Computed values

Calculations on a C atom (bonded to 3 H and C) of gaseous butylphosphonic acid (BuPO3H2) (isolated molecule) with r2SCAN ΔSCF on r2SCAN+rVV10 geometries yield a core-level C 1s binding energy (from the vacuum level, calibrated to one measured line) of 290.63 eV, a core-level C 1s binding-energy shift (relative to C bonded to 4 H in gaseous CH4) of -0.22 eV, an initial-state part of the C 1s shift (relative to C bonded to 4 H in gaseous CH4) of 0.35 eV and a final-state (screening) part of the C 1s shift (relative to C bonded to 4 H in gaseous CH4) of -0.57 eV.
Calculations on a Si dangling bond (backed by two Si and one O) (charge 0; spin moment 1 μB; 0.8 Å into the Si from the interface; nearest its centre are Si at 0.0 Å, O at 1.6 Å and Si at 2.3 Å) in a stack of SiO2 on Si(001) (model 3) with PBEsol on HSE06 geometries (remark: atoms' shifts narrowly missed their lab check; one small model of the interface) yield an initial-state Si 2p binding-energy shift caused by the defect (one atom 0.0 Å from the defect's centre) of 0.31 eV, an initial-state O 1s binding-energy shift caused by the defect (one atom 1.6 Å from the defect's centre) of 0.20 eV, an initial-state Si 2p binding-energy shift caused by the defect (one atom 2.3 Å from the defect's centre, the lower in value of 2 sorts there) of 0.00 eV, an initial-state Si 2p binding-energy shift caused by the defect (one atom 2.3 Å from the defect's centre, the higher in value of 2 sorts there) of 0.14 eV, an initial-state O 1s binding-energy shift caused by the defect (one atom 3.1 Å from the defect's centre) of 0.08 eV and an initial-state Si 2p binding-energy shift caused by the defect (one atom 3.2 Å from the defect's centre) of 0.06 eV.
Calculations on bond scission in CH2C(C)NH2* to give CH2CC* and NH2* on a β-Mo2N(001) slab terminated by Mo and N atoms with harmonic transition-state theory on r2SCAN+rVV10//rev-vdW-DF2 (remark: the same calculation in rev-vdW-DF2 missed its lab check on barriers; the program warned about an electronic state) yield a log10 of the forward rate constant in s⁻¹ (200 °C) of 2.8, a log10 of the forward rate constant in s⁻¹ (300 °C) of 4.8, a log10 of the forward rate constant in s⁻¹ (400 °C) of 6.2 and a log10 of the backward rate constant in s⁻¹ (300 °C, per site at unit coverages) of 0.1.
Calculations on Hf0.5Zr0.5O2, tetragonal, S.G. P42/nmc, 6.25% of cation sites occupied by Ge (clamped to the polar phase's (001) plane at -1% biaxial strain, in its own lowest orientation, one quasi-random Hf15Zr15Ge2O64 cell) with DFT-LDA (remark: not checked against measurements) yield a shortest edge of the pseudocubic cell of 4.927 Å, a middle edge of the pseudocubic cell of 5.029 Å and a longest edge of the pseudocubic cell of 5.162 Å.
Calculations on an O atom (bonded to 2 In, 1 Ga and 1 Zn; to 2 In and 1 Ga without the defect; 3.98 Å from the defect) at an O vacancy (charge +2; the missing O was bonded to 1 In, 1 Ga and 2 Zn; nearest metals Zn at 2.1 Å, Zn at 2.2 Å, Ga at 2.2 Å, In at 2.3 Å and Ga at 2.9 Å) in amorphous InGaZnO4 generated with a cooling rate of 3 K/ps with LAK on r2SCAN geometries (remark: such values missed their lab check; a learned potential made the glass) yield a quadrupole coupling C_Q of ¹⁷O of 4.31 MHz.
With DFT (PBEsol), we obtain for the band of the antisymmetric C-H stretch of CH3 bonded to Si (4 modes per cell) at the reacting site after the step N-H* + SiMe3(NMe2) → N-SiMe2(NMe2)* + CH4 on β-phase Si3N4 (0001) surface with areal densities of 6.0 NH2/nm² and 6.0 NH/nm² (1.5 nm² cell) (remark: not checked against measurements; the product may have lower forms) an infrared intensity (per cell, field normal to the surface) of 9.6 km/mol.
With DFT (r2SCAN), we obtain for an O atom (bonded to 4 In; 3.73 Å from the defect) at interstitial H (charge -1; as H on metal; nearest metals In at 1.9 Å, In at 2.0 Å, In at 2.9 Å, In at 3.1 Å and In at 3.1 Å) in amorphous In2O3 (a-In2O3) (remark: such values missed their lab check; a learned potential made the glass; usually not the lowest form at this charge) a quadrupole coupling C_Q of ¹⁷O of -1.79 MHz and a field-gradient asymmetry η of 0.40.
Calculations on the second intermediate in the aqueous cleavage of the Si-O bond of Si(OH)F2-OH by HF (3 further explicit waters, etchant at 1 mol/L, associative path; at this point: adduct) with B3LYP-D4/C-PCM yield a Si-O distance (bond to the leaving group) of 1.721 Å.
Calculations on an isolated neutral O–Tl atom pair (lowest electronic state found, spin-unrestricted) with scalar-relativistic r2SCAN yield a net number of unpaired spins (1.8 Å apart) of 1.
With r2SCAN+rVV10, we obtain for a (111)-cut slab of cubic HfO2 (P-43m) with 5 cationic layers and vacuum on both sides (with 1 HF taken up on each face per 44 Å² cell) (remark: not checked against measurements) an energy of the crystal that it was cut from relative to the bulk monoclinic (P21/c) phase of 152.1 meV per cation.
Calculations on the gas-phase dissociative ionization e⁻ + Si(OH)(OEt)3 → Si(OH)(OEt)2 + OEt⁺ (rearranged) + 2 e⁻ with ωB97M-V//ωB97X-D3(BJ) (remark: not checked against measurements) yield a thermochemical threshold energy at 0 K of 11.63 eV.
With DD-RSH-CAM, we obtain for La on C's site in 4H-SiC [P63mc] (on the 2b site with 4 Si neighbours at a mean 1.88 Å) (remark: a further charge may be stable; this method missed its lab check) a highest stable charge of 5 e and a lowest stable charge of -1 e.